F7NaRb2Zn2 (I4/mmm) was studied in r2SCAN, where its calculated band gap equals 4.70 eV.
Within HSE06, F4GaIn (C2/c) is found to have a calculated band gap of 3.54 eV.
HgMnBr3 (C2/m) was studied in HSE06, where its calculated band gap equals 3.20 eV.
Within HSE06, GeS3Ta (Pnma) is found to have a calculated band gap of 0.00 eV.
LiPbBiBr6 (P-31c) was studied in r2SCAN+rVV10, where its calculated band gap equals 2.84 eV.
Within HSE06, Br4GeMg (R-3m) is found to have a calculated band gap of 3.17 eV.
Fe4Si7Ta4 (I4/mmm) was studied in HSE06, where its calculated band gap equals 0.00 eV.
Within r2SCAN, YNiAuSi2 (I-4m2) is found to have a calculated band gap of 0.00 eV.
Within HSE06, Cl6InMgY (P-31c) is found to have a calculated band gap of 4.48 eV.
Within r2SCAN, AgAu2MgZn (P21/m) is found to have a calculated band gap of 0.00 eV.
cobalt sesquisulfide (R-3c) was studied in HSE06, where its calculated band gap equals 0.77 eV.
Within HSE06, C10H18P2Pb (C2/c) is found to have a calculated band gap of 2.57 eV.
Within HSE06, Nd2O6RhSc (P21/c) (remark: 4f levels left out) is found to have a calculated band gap of 3.61 eV.
Mo6S4Se4Sr (P1) was studied in HSE06, where its calculated band gap equals 0.00 eV.
yttrium lithium fluoride (I41/a) was studied in r2SCAN, where its calculated band gap equals 8.92 eV. Measurements on it find a band gap of 10.0 eV (scheelite).
Within HSE06, gadolinium chromate(V) (I4122) is found to have a calculated band gap of 2.00 eV.